DFT results

We ran HSEsol+SOC on YRh3P in I4mm and found that its volume is 15.8 Å³ per atom.
We ran r2SCAN meta-GGA on Cs2RbIr3S6 in Cm (remark: doubtful) and found that its hole mass (harmonic mean over directions) is 0.949 m_e.
When LaPdHgGa2 in I-4m2 is calculated with SevenNet-l3i5 (machine-learned potential), the formation energy is -0.61 eV per atom.
When WAl in Fd-3m is calculated with r²SCAN+SOC, the calculated band gap is 0.00 eV.
We ran optB86b-vdW on Ti2HfC in P63/mmc and found that its volume is 15.1 Å³ per atom.
When Ca2SnTe3 in C2/m is calculated with HSE06 hybrid DFT, the calculated band gap is 1.57 eV.
We ran r2SCAN meta-GGA on ordered Sr0.5Ca1.5Ga in P4mm and found that its phonon-limited resistivity at 300 K is 32.9 μΩ cm.
When SrMgAgZn in R3m is calculated with r2SCAN meta-GGA, the volume is 26.0 Å³ per atom.
When Mg2Cu3Bi in R-3m is calculated with r2SCAN meta-GGA, the volume is 18.3 Å³ per atom.
We ran LAK on ordered PbS0.6Te0.4 in I-4m2 and found that its electron effective mass is 1.43 electron masses.
When Cd3Mg2S3Se2 in R3m is calculated with PET-OMat-S (machine-learned potential) (remark: without LO-TO splitting), the highest zone-center phonon is 364 cm⁻¹.
We ran r²SCAN-L on Ti2MoAu in Fm-3m and found that its volume is 16.2 Å³ per atom.